DFT results

When CrTa2Te6 in C2/m is calculated with r²SCAN+rVV10, the interlayer spacing in the crystal is 6.68 angstrom and the d$_{min}$ (interlayer, atom to atom) is 3.78 angstrom.

We ran r²SCAN+rVV10 on monoclinic C$_{8}$H$_{18}$Cd$_{2}$Cl$_{4}$N$_{2}$O$_{6}$ in No. 14 and found that its interlayer spacing in the crystal is 8.07 angstrom and its d$_{min}$ (interlayer, atom to atom) is 1.79 angstrom.

We ran r²SCAN+rVV10 on monoclinic TiS$_{3}$ (titanium trisulfide) in No. 11 and found that its interlayer spacing in the crystal is 8.74 angstrom and its d$_{min}$ (interlayer, atom to atom) is 3.62 angstrom.

We ran r²SCAN+rVV10 on monoclinic LuPS$_{4}$ (lutetium thiophosphate) in No. 14 and found that its interlayer spacing in the crystal is 6.86 angstrom and its d$_{min}$ (interlayer, atom to atom) is 3.61 angstrom.

When monoclinic Be$_{4}$(P$_{2}$S$_{6}$)$_{3}$ in No. 12 is calculated with r²SCAN+rVV10, the interlayer spacing in the crystal is 6.35 angstrom and the d$_{min}$ (interlayer, atom to atom) is 3.56 angstrom.

We ran r²SCAN+rVV10 on orthorhombic Ca$_{6}$RhPt in No. 38 and found that its interlayer spacing in the crystal is 6.27 angstrom and its d$_{min}$ (interlayer, atom to atom) is 3.93 angstrom.

We ran r²SCAN+rVV10 on monoclinic TaNbSe$_{4}$ in No. 12 and found that its interlayer spacing in the crystal is 6.29 angstrom and its d$_{min}$ (interlayer, atom to atom) is 3.61 angstrom.

When BaSr2Ir in Cmcm is calculated with r²SCAN+rVV10, the interlayer spacing in the crystal is 7.10 angstrom and the d$_{min}$ (interlayer, atom to atom) is 4.47 angstrom.

We ran r²SCAN+rVV10 on ZrBr in R-3m and found that its interlayer spacing in the crystal is 9.37 angstrom and its d$_{min}$ (interlayer, atom to atom) is 3.85 angstrom.

When InCrS3 in Cmc21 is calculated with r²SCAN+rVV10, the interlayer spacing in the crystal is 8.92 angstrom and the d$_{min}$ (interlayer, atom to atom) is 3.64 angstrom.

When orthorhombic SrCa$_{2}$Cu$_{2}$ in No. 36 is calculated with r²SCAN+rVV10, the interlayer spacing in the crystal is 11.21 angstrom and the d$_{min}$ (interlayer, atom to atom) is 4.06 angstrom.

When monoclinic InMo$_{6}$Te$_{6}$ in No. 12 is calculated with r²SCAN+rVV10, the interlayer spacing in the crystal is 7.46 angstrom and the d$_{min}$ (interlayer, atom to atom) is 3.94 angstrom.

We ran r²SCAN+rVV10 on monoclinic Ba$_{6}$RhAu in No. 12 and found that its interlayer spacing in the crystal is 6.80 angstrom and its d$_{min}$ (interlayer, atom to atom) is 4.64 angstrom.

We ran r²SCAN+U+rVV10 on Mn(OH)Br in C2/m and found that its interlayer spacing in the crystal is 5.59 angstrom and its d$_{min}$ (interlayer, atom to atom) is 2.74 angstrom.

When Ta2Te3 in C2/m is calculated with r²SCAN+rVV10, the interlayer spacing in the crystal is 7.33 angstrom and the d$_{min}$ (interlayer, atom to atom) is 3.82 angstrom.

When trigonal SnTe$_{2}$ (tin ditelluride) in No. 164 is calculated with r²SCAN+rVV10, the interlayer spacing in the crystal is 6.51 angstrom and the d$_{min}$ (interlayer, atom to atom) is 3.86 angstrom.

We ran r²SCAN+rVV10 on C12H14CuN4O4 in P21 and found that its interlayer spacing in the crystal is 5.84 angstrom and its d$_{min}$ (interlayer, atom to atom) is 2.10 angstrom.

We ran r²SCAN+rVV10 on orthorhombic Rh$_{2}$Se in No. 63 and found that its interlayer spacing in the crystal is 7.38 angstrom and its d$_{min}$ (interlayer, atom to atom) is 3.68 angstrom.

We ran r²SCAN+rVV10 on monoclinic CoPtTe$_{4}$ in No. 10 and found that its interlayer spacing in the crystal is 5.35 angstrom and its d$_{min}$ (interlayer, atom to atom) is 3.44 angstrom.

When C6H4CuN5 in P-1 is calculated with r²SCAN+rVV10, the interlayer spacing in the crystal is 6.26 angstrom and the d$_{min}$ (interlayer, atom to atom) is 2.32 angstrom.

When monoclinic NiCoTe$_{4}$ in No. 10 is calculated with r²SCAN+rVV10, the interlayer spacing in the crystal is 5.40 angstrom and the d$_{min}$ (interlayer, atom to atom) is 3.46 angstrom.

We ran r²SCAN+rVV10 on orthorhombic AsO$_{2}$ (arsenic dioxide) in No. 62 and found that its interlayer spacing in the crystal is 4.23 angstrom and its d$_{min}$ (interlayer, atom to atom) is 2.87 angstrom.

We ran r²SCAN+rVV10 on hexagonal MnS$_{2}$ (manganese disulfide) in No. 186 and found that its interlayer spacing in the crystal is 5.70 angstrom and its d$_{min}$ (interlayer, atom to atom) is 3.58 angstrom.

When Ba8Rh2Au in C2/m is calculated with r²SCAN+rVV10, the interlayer spacing in the crystal is 7.65 angstrom and the d$_{min}$ (interlayer, atom to atom) is 4.52 angstrom.

We ran r²SCAN+rVV10 on hexagonal TaSe$_{2}$ (tantalum diselenide) in No. 194 (layer: kind 1 of 2) and found that its interlayer spacing in the crystal is 6.34 angstrom and its d$_{min}$ (interlayer, atom to atom) is 3.64 angstrom.

We ran r²SCAN+rVV10 on monoclinic AuNb$_{2}$Se$_{6}$ in No. 12 and found that its interlayer spacing in the crystal is 6.21 angstrom and its d$_{min}$ (interlayer, atom to atom) is 3.56 angstrom.

We ran r²SCAN+U+rVV10 on triclinic BaMnSn$_{2}$F$_{8}$ in No. 2 and found that its interlayer spacing in the crystal is 5.95 angstrom and its d$_{min}$ (interlayer, atom to atom) is 2.55 angstrom.

We ran r²SCAN+rVV10 on tetragonal CoSe (cobalt(II) selenide) in No. 129 and found that its interlayer spacing in the crystal is 5.45 angstrom and its d$_{min}$ (interlayer, atom to atom) is 3.63 angstrom.

We ran r²SCAN+rVV10 on orthorhombic C$_{8}$H$_{7}$BF$_{3}$K in No. 29 and found that its interlayer spacing in the crystal is 18.63 angstrom and its d$_{min}$ (interlayer, atom to atom) is 2.47 angstrom.

We ran r²SCAN+rVV10 on monoclinic Rh$_{2}$TeSeBr$_{2}$ in No. 8 and found that its interlayer spacing in the crystal is 5.91 angstrom and its d$_{min}$ (interlayer, atom to atom) is 3.62 angstrom.

We ran r²SCAN+rVV10 on monoclinic NbMoSe$_{5}$ in No. 11 and found that its interlayer spacing in the crystal is 8.66 angstrom and its d$_{min}$ (interlayer, atom to atom) is 3.48 angstrom.

When orthorhombic GeS (germanium monosulfide) in No. 62 is calculated with r²SCAN+rVV10, the interlayer spacing in the crystal is 5.29 angstrom and the d$_{min}$ (interlayer, atom to atom) is 3.38 angstrom.